{"compound": "Ba2YPdO6", "space_group": "Fm-3m", "method": "r²SCAN+SOC", "remark": "doubtful: the average over energy may be far from the value at the Fermi level itself, and can even change the other way", "DOS within ~0.4 eV of EF [states/eV per atom]": 0.766}
{"compound": "monoclinic K2MoO3S", "space_group": "C2/m, No. 12", "system": "V_{O}⁰ (2-fold site), 28-atom cell, chemical potentials of the pure elements", "method": "DFT-r2SCAN", "formation energy [eV]": 5.0}
{"compound": "monoclinic Ba6Ag5Ga", "space_group": "C2/m, No. 12", "system": "V_{Ag}⁰ (site 1 of 3), 24-atom cell, chemical potentials of the pure elements", "method": "DFT-PBEsol", "formation energy [eV]": 0.4}
{"compound": "tetragonal Pt5PdZn4", "space_group": "P4/mmm, No. 123", "method": "DFT-r2SCAN", "DOS within ~0.2 eV of EF [states/eV per atom]": 0.380}
{"compound": "monoclinic MgCdZn3Te5", "space_group": "Cm, No. 8", "method": "DFT-r2SCAN", "heat of formation [eV per atom]": -0.7}
{"compound": "hexagonal Zr3Ti2Ir3", "space_group": "P63/mcm, No. 193", "system": "Ti_{Ir}⁰, 32-atom cell, chemical potentials of the pure elements", "method": "DFT-PBEsol", "formation energy [eV]": 2.7}
{"compound": "tetragonal V7Ni", "space_group": "I4/mmm, No. 139", "method": "DFT-HSE06", "DOS within ~0.4 eV of EF [states/eV per atom]": 0.749}
{"compound": "triclinic Bi3Sb5O14", "space_group": "P1, No. 1", "method": "TPSS", "remark": "doubtful: it includes the strain energy of another functional's geometry", "heat of formation [eV per atom]": -1.3}
{"compound": "tetragonal Sc3PdGaSn", "space_group": "I4/mmm, No. 139", "method": "r²SCAN+D3(BJ)", "V/N [Å3/atom]": 19}
{"compound": "monoclinic SnWMoSe3S3", "space_group": "Cm, No. 8", "method": "SOGGA", "remark": "doubtful: it includes the strain energy of another functional's geometry", "heat of formation [eV per atom]": -0.5}
{"compound": "monoclinic VOF3", "space_group": "P21/c, No. 14", "system": "sheet, 1-layer", "method": "HSE06+D3(BJ)", "E_vac − E_CBM [eV]": 5.8}
{"compound": "orthorhombic Cr5Mn", "space_group": "Cmmm, No. 65", "method": "PET-OMat-S (machine-learned potential)", "G_Hill [GPa]": 113.3, "Young's modulus (Voigt–Reuss–Hill average) [GPa]": 281.4, "Poisson's ratio νH in the Hill approximation": 0.241, "longitudinal wave velocity of the polycrystalline aggregate [km/s]": 6.618, "polycrystalline transverse sound velocity [km/s]": 3.864, "Debye temperature ΘD from the average sound velocity [K]": 565.5}